Calculated properties

| compound | symmetry | case | theory | remark | result |
|---|---|---|---|---|---|
| the aqueous equilibrium [Ni(H2O)6]²⁺ + C2H2N3⁻ ⇌ [Ni(C2H2N3)(H2O)5]⁺ + H2O | - | ligand, in any protonation state: 1,2,4-triazole | r²SCAN-D4/SMD//B3LYP-D4 with no outer waters | the same calculation in ωB97M-V/SMD missed its lab check; the method's mean absolute error on like measurements is 8.8 log units | log10 of the binding constant at 25 °C 11.8 |
| TiN(111), with a full layer of O in the places of the next N, and H on one O in three | - | Cl atom (bonded to Mo, and to Ti of the surface; Cl-Mo 2.61 Å, Cl-surface Ti 2.39 Å) of intact adsorbed MoOCl4, coverage 1.08 per nm² | RPBE ΔSCF on r²SCAN+rVV10 geometries | its lab check passed, but had no case like this; an idealized termination; a bond of the surface opens | core-level Cl 2p3/2 binding energy (from the Fermi level, calibrated to one measured line) 198.52 eV |
| tantalum | Im-3m | Ta-site Rh at the energy barrier top for 1/2[1-11] shear on (110) | RPBE on r²SCAN geometries | not checked against measurements | segregation energy (on the site nearest the fault plane, negative if bound) 0.154 eV; segregation energy (on the lowest site near the fault, negative if bound) 0.022 eV |
| gas-phase reaction SeMe(SiMe3) → SeMe + SiMe3 | - | - | PBE0-D3(BJ) | - | Se-Si distance to the leaving ligand in the reactant 2.287 Å; total Wiberg-Mayer bond order to the leaving ligand 0.94; relaxed force constant of the bond that breaks 193 N/m; Bader charge on the leaving ligand in the reactant 0.65 e; electronic dissociation energy to unrelaxed fragments 343 kJ/mol |